| Crystal | Space group | Case | Theory | Ionization potential [eV] |
|---|---|---|---|---|
| ZrO2 | Pca2_1, no. 29 | (100)-oriented surface, 10.5 Å film | DFT (r2SCAN) | 7.59 |